DFT results

When Sc2SbTe in P63/mmc is calculated with DFT-r2SCAN, the phonon-limited resistivity at 300 K is 34 μΩ cm.
When Er3CSe2 in P-3m1, #164 is calculated with DFT-r2SCAN, the phonon-limited resistivity at 300 K is 28 μΩ cm.
We ran DFT-r2SCAN on Th5Rh2 in C2/c, #15 and found that its phonon-limited resistivity at 300 K is 133 μΩ cm.
We ran DFT-PBEsol on RbIn2As2 in C2/m, #12 and found that its phonon-limited resistivity at 300 K is 47 μΩ cm.